Formula  Space group  Method  Bulk modulus [GPa]
monoclinic Nb3VO8  C2/m, No. 12  SevenNet-l3i5 (machine-learned potential)  184